DFT results

HSE06 gives an O vacancy with added 2 H near the interface of amorphous Al2O3 on bixbyite In2O3(001) (5.2 Å into the amorphous Al2O3 from interface 1) (remark: one site in one model; one charge is only metastable; this method missed its lab check) an ε(+2/0) relative to the valence band maximum of bixbyite In2O3 of 3.78 eV.